When electron-impact cracking of SiCl(OH)2 gas to SiCl(OH)⁺ + OH + 2e⁻ is calculated with r²SCAN-D4//ωB97X-D3(BJ) (remark: not checked against measurements), the 0 K thermochemical threshold energy is 12.77 eV.

When the gas-phase dissociative electron attachment e⁻ + AlMe2(OtBu) → AlMe2⁻ + OtBu is calculated with PBE0-D3(BJ)//ωB97X-D3(BJ) (remark: not checked against measurements), the 0 K thermochemical threshold energy is 4.04 eV.

When the reaction SiH3(NiPr2)(g) + e⁻ → SiH3⁻(g) + NiPr2(g) is calculated with PBE0-D3(BJ)//ωB97X-D3(BJ) (remark: not checked against measurements), the 0 K thermochemical threshold energy is 2.23 eV.

When the gas-phase dissociative ionization e⁻ + Ir(hfac)(CO)2 → Ir(CO)2⁺ + hfac + 2 e⁻ (hfac: hexafluoroacetylacetonato) is calculated with ωB97M-V//ωB97X-D3(BJ) (remark: not checked against measurements; a ground state's spin is unsure), the 0 K thermochemical threshold energy is 13.02 eV.

When the gas-phase dissociative ionization e⁻ + Si(iPr)3 → Si(iPr)2 + iPr⁺ + 2 e⁻ is calculated with r²SCAN-D4//ωB97X-D3(BJ) (remark: not checked against measurements), the 0 K thermochemical threshold energy is 9.78 eV.

We ran r²SCAN-D4//ωB97X-D3(BJ) on the gas-phase dissociative ionization e⁻ + ZnMe(CH2SiMe3) → Zn(CH2SiMe3) + CH3⁺ + 2 e⁻ (remark: not checked against measurements) and found that its 0 K thermochemical threshold energy is 13.07 eV.

We ran r²SCAN-D4//ωB97X-D3(BJ) on Cl-atom loss on electron ionization of gaseous CoCl(CO)2 (products: Co(CO)2⁺ + Cl + 2 e⁻) (remark: not checked against measurements) and found that its 0 K thermochemical threshold energy is 11.24 eV.

We ran r²SCAN-D4//ωB97X-D3(BJ) on the gas-phase ion-pair process e⁻ + Ta(CF3)Cl4 → TaCl4⁺ + CF3⁻ + e⁻ (remark: not checked against measurements) and found that its 0 K thermochemical threshold energy is 7.63 eV.